DFT results

TaNbO5 (Pmc21, #26)
functional: GGA-PBEsol
a-axis length: 3.558 Å
b lattice parameter: 11.98 Å
cell length c: 5.680 Å
mass density: 4.853 g cm⁻³
mean distance to the closest neighbouring atom: 1.855 Å

MgZn4O5 (R-3m), -1% biaxial strain in the (0001) plane
functional: rigid-ion Morse (force field)
elastic strain energy: 2.230 meV/atom
mean in-plane stress σ_∥ (positive = tensile): -4.004 GPa

Ti2ZrCN2 (I4/mmm, #139)
functional: r²SCAN
a-axis length: 3.149 Å
cell length c: 13.06 Å
mass density: 5.821 g cm⁻³
mean distance to the closest neighbouring atom: 2.118 Å
shortest center-to-vertex distance in the Zr coordination polyhedron: 2.227 Å
distance from zirconium to the furthest atom in its first coordination sphere: 2.253 Å

Cs2LiCoF6 (R-3m, #166), +2% biaxial strain in the (0001) plane
functional: GGA-PBE
largest local spin magnetic moment μ_spin: 3.097 μ_B

ordered Cd0.5Zn0.5S (P-6m2, #187), started as P-6m2
functional: LDA
enthalpy of formation: -0.59 eV atom⁻¹

wurtzite magnesium oxide (P63mc, #186), -1.6% uniaxial strain along [1-100]
functional: GGA-PBEsol
a-axis length: 3.264 Å
cell length c: 5.068 Å
mass density: 2.835 g cm⁻³
mean distance to the closest neighbouring atom: 1.969 Å
shortest center-to-vertex distance in the O coordination polyhedron: 1.969 Å
distance from oxygen to the furthest atom in its first coordination sphere: 1.989 Å
experiment: unstrained MgO (periclase, Fm-3m): density 3.56 g/cm³

ordered HgS0.5Te0.5 (P3m1, #156)
functional: PBEsol+D3
average volume per atom: 28.9 Å³/atom

TaW3S4Se4 (P3m1), -1.5% uniaxial strain along [1-100], other dimensions held
functional: PBE+D3(BJ)
mean distance to the closest neighbouring atom: 2.464 Å
shortest center-to-vertex distance in the Ta coordination polyhedron: 2.444 Å
distance from tantalum to the furthest atom in its first coordination sphere: 2.454 Å

Cd2PCl (R3m, #160), +0.8% biaxial strain in the (0001) plane
functional: GGA-PBEsol
elastic strain energy: 0.902 meV/atom
mean in-plane stress σ_∥ (positive = tensile): 0.831 GPa

ordered Ga0.5Al0.5P (Pmc21, #26), +1.2% uniaxial strain along [001]
functional: PBE+D3(BJ)
CBM effective mass: 0.28 m_e

PtAl (P4/mmm, #123)
functional: LDA
average DOS within approximately ±0.4 eV of the Fermi level: 0.332 states/eV per atom

silicon carbide (P-3m1, #164)
functional: GGA-PBEsol
average DOS within approximately ±0.4 eV of the Fermi level: 0.219 states/eV per atom

Al4TeSe2S, sheet, +1% uniaxial strain in its plane, at right angles to a shortest lattice vector
functional: GGA-PBEsol
a-axis length: 3.757 Å
b lattice parameter: 6.562 Å
mean distance to the closest neighbouring atom: 2.434 Å
separation of the outermost nuclei along the surface normal: 5.105 Å
shortest center-to-vertex distance in the Te coordination polyhedron: 2.619 Å
distance from tellurium to the furthest atom in its first coordination sphere: 2.638 Å

indium monotelluride (P63/mmc, #194)
functional: LDA
lowest Γ-point phonon frequency excluding acoustic modes (imaginary reported as negative): 19.26 cm^-1

sodium metasilicate (Cmc21, #36), -1% biaxial strain in the (010) plane
functional: r2SCAN+D4
CBM effective mass: 0.47 m_e

Ag2CuIn (P4/mmm, #123), at 16 GPa
functional: r²SCAN
average DOS within approximately ±0.2 eV of the Fermi level: 0.252 states/eV per atom